[r2SCAN+rVV10] uncovered (110) face of molybdenum, surface Mo atom (bonded to H and 10 Mo, and to 2 C of the adsorbate; 0.1 Å above the adsorbate-free surface's top heavy atom) beside the adsorbed product of the step Et* → CH2=CH2* + H* (earlier: Et is adsorbed alone), coverage 0.89 per nm² (remark: the product may have lower forms): d(Mo–H) = 2.03 angstrom, smallest bonded Mo–Mo distance = 2.69 angstrom, d_max(Mo–Mo) = 3.19 angstrom, shortest Mo–C bond length to the adsorbate = 2.18 angstrom, maximum bond length r_max(Mo–C_ads) = 2.39 angstrom